Formula, Space group, Theory, Mean atomic volume [Å3/atom]
Cs3SrTlPb3, C2/m, r²SCAN, 48